Simulation summary

When a single adsorbed Mo atom on Mo(110) surface-alloyed with Pt to 25% of the top layer is calculated with transition-state theory on PBEsol with r2SCAN+rVV10's prefactor (remark: not checked against measurements; the added element's arrangement is assumed; the prefactor is assumed, and may be tenfold off), the adatom-surface atom exchange rate per path at 25 °C is 4.4e-07 s⁻¹, the adatom-surface atom exchange rate per path at 100 °C is 0.0026 s⁻¹, the adatom-surface atom exchange rate per path at 250 °C is 51 s⁻¹ and the adatom-surface atom exchange rate per path at 400 °C is 12000 s⁻¹. When a single Mo adatom on the W_0.75Si_0.25 top layer of W(110) is calculated with transition-state theory on r2SCAN+rVV10 (remark: not checked against measurements; the added element's arrangement is assumed; the prefactor is assumed, and may be tenfold off), the adatom-surface atom exchange rate per path at 25 °C is 72 s⁻¹, the adatom-surface atom exchange rate per path at 100 °C is 11000 s⁻¹, the adatom-surface atom exchange rate per path at 250 °C is 3.2e+06 s⁻¹ and the adatom-surface atom exchange rate per path at 400 °C is 7.5e+07 s⁻¹. When a single Ru adatom on the Co_0.75Ta_0.25 top layer of Co(0001) is calculated with transition-state theory on r2SCAN+rVV10 with RPBE's prefactor (remark: not checked against measurements; the added element's arrangement is assumed; the prefactor is assumed, and may be tenfold off), the adatom-surface atom exchange rate per path at 25 °C is 1.6e-05 s⁻¹, the adatom-surface atom exchange rate per path at 100 °C is 0.044 s⁻¹, the adatom-surface atom exchange rate per path at 250 °C is 370 s⁻¹ and the adatom-surface atom exchange rate per path at 400 °C is 54000 s⁻¹. When a single Co adatom on the Cu_0.75Al_0.25 top layer of Cu(100) is calculated with transition-state theory on RPBE with r2SCAN+rVV10's prefactor (remark: not checked against measurements; the added element's arrangement is assumed; the prefactor is assumed, and may be tenfold off), the adatom-surface atom exchange rate per path at 25 °C is 0.48 s⁻¹, the adatom-surface atom exchange rate per path at 100 °C is 190 s⁻¹, the adatom-surface atom exchange rate per path at 250 °C is 170000 s⁻¹ and the adatom-surface atom exchange rate per path at 400 °C is 7.5e+06 s⁻¹. When a single W adatom on the Ta_0.75Al_0.25 top layer of Ta(110) is calculated with transition-state theory on PBEsol with r2SCAN+rVV10's prefactor (remark: not checked against measurements; the added element's arrangement is assumed; the prefactor is assumed, and may be tenfold off), the adatom-surface atom exchange rate per path at 25 °C is 1.2e-12 s⁻¹, the adatom-surface atom exchange rate per path at 100 °C is 1e-07 s⁻¹, the adatom-surface atom exchange rate per path at 250 °C is 0.042 s⁻¹ and the adatom-surface atom exchange rate per path at 400 °C is 54 s⁻¹. We ran transition-state theory on r2SCAN+rVV10 on an isolated Ir adatom on Rh(100) (remark: this method missed its lab check on barriers; the program warned about an electronic state; functionals disagree on its spin; the prefactor is assumed, and may be tenfold off) and found that its adatom-surface atom exchange rate per path at 25 °C is 0.00066 s⁻¹, its adatom-surface atom exchange rate per path at 100 °C is 0.87 s⁻¹, its adatom-surface atom exchange rate per path at 250 °C is 3100 s⁻¹ and its adatom-surface atom exchange rate per path at 400 °C is 290000 s⁻¹. When a single Ir adatom on Ir(110) is calculated with transition-state theory on PBEsol (remark: the same calculation in r2SCAN+rVV10 missed its lab check on barriers; the prefactor is assumed, and may be tenfold off), the adatom-surface atom exchange rate per path at 25 °C is 1.2e-06 s⁻¹, the adatom-surface atom exchange rate per path at 100 °C is 0.0049 s⁻¹, the adatom-surface atom exchange rate per path at 250 °C is 62 s⁻¹ and the adatom-surface atom exchange rate per path at 400 °C is 12000 s⁻¹. We ran transition-state theory on r2SCAN+rVV10 with PBEsol's prefactor on a single Mo adatom on the Ru_0.75Ag_0.25 top layer of Ru(0001) (remark: not checked against measurements; the slab's magnetism may be an artefact; the added element's arrangement is assumed; the prefactor is assumed, and may be tenfold off) and found that its adatom-surface atom exchange rate per path at 25 °C is 6.3e-24 s⁻¹, its adatom-surface atom exchange rate per path at 100 °C is 9.5e-17 s⁻¹, its adatom-surface atom exchange rate per path at 250 °C is 1.4e-08 s⁻¹ and its adatom-surface atom exchange rate per path at 400 °C is 0.00049 s⁻¹. When an Al adatom on Al(110) is calculated with transition-state theory on PBEsol with r2SCAN+rVV10's prefactor (remark: the same calculation in r2SCAN+rVV10 missed its lab check on barriers; the prefactor is assumed, and may be tenfold off), the adatom-surface atom exchange rate per path at 25 °C is 3000 s⁻¹, the adatom-surface atom exchange rate per path at 100 °C is 210000 s⁻¹, the adatom-surface atom exchange rate per path at 250 °C is 2.7e+07 s⁻¹ and the adatom-surface atom exchange rate per path at 400 °C is 3.9e+08 s⁻¹.